Calculated properties

1. barium titanium selenide (BaTiSe3) (space group Cmc21, #36): DFT (r2SCAN) average volume per atom 26 Å^3/atom
2. Ca-In compound CaIn (space group Pm-3m, #221), (2 1 1) facet: DFT (r2SCAN) vacuum work function 3.3 eV